Computed values

Task: estimate the OFR2 result for Ta5Te2 (I4/mmm).
Answer: density of states within about 0.2 eV of the Fermi level 0.701 states/eV per atom

Q: What does HSE06+D3 give for ordered GaTe₀.₅S₀.₅ (R3m) (-3% uniaxial strain along [1-100], other dimensions held)?
A: The mean distance to the nearest neighbour is 2.441 Å, the shortest distance from Ga to its first shell of neighbours is 2.376 Å and the longest distance from Ga to its first shell of neighbours is 2.591 Å.

Task: estimate the PBEsol+SOC result for C₂CrLa (Amm2) (at 8 GPa).
Answer: largest spin moment on one atom 1.291 μB and largest orbital moment on one atom, in size 0.008 μB

Q: What does PET-MAD-S 1.6 (machine-learned potential) give for Cl₆MgSn (P312)?
A: The volume is 23.2 Å³ per atom.

Q: What does MACE-MPA-0 (machine-learned potential) give for ordered NiGe₁.₅Si₀.₅ (Aem2) (at 3 GPa)?
A: The volume is 14.4 Å³ per atom.

Task: estimate the vdW-DF2 result for C₂₀H₁₄N₄ (P1̄) (at 3 GPa).
Answer: mean electron effective mass 1.83 electron masses

Q: What does r²SCAN give for Ru₃Si₃V₂W (Amm2)?
A: The volume is 13.6 Å³ per atom.

Q: What does HSE give for BiMg₂O₆Sb (R3̄)?
A: The formation energy is -1.89 eV per atom.

Q: What does PBEsol+SOC give for FeNi₄Pd (C2/m)?
A: The net magnetic moment is 0.93 μB per atom.

Task: estimate the r²SCAN result for ordered MgSi₀.₅Ge₀.₅O₃ (P1) (-0.75% uniaxial strain along [001]).
Answer: volume 10.7 Å³ per atom

Task: estimate the rSCAN result for ordered TiSe₀.₂₅Te₁.₇₅ (P3m1) (remark: doubtful: it includes the strain energy of another functional's geometry).
Answer: formation energy -0.77 eV per atom

Task: estimate the r2SCAN+D3(BJ)-ATM result for Ge₂H₆O₂Te (Cmcm).
Answer: volume 14.2 Å³ per atom